DFT results

When the band of the skeletal bend at CH bonded to two C and Hf (mixed with the bend of CH bonded to two C and Hf; skeletal bend at Hf bonded to 11 C and O; the higher in wavenumber of 2 such; 4 modes per cell) at the reacting site after the step O-H* + HfCp2Me2 → O-Hf(C5H5)2Me* + CH4 on (101) surface of α-cristobalite SiO2 with 4.9 Q³ silanols/nm² (cell area 1.6 nm²) is calculated with r2SCAN+rVV10 (remark: not checked against measurements; the product may have lower forms), the I_IR per cell (E ⊥ surface) is 7.0 km/mol.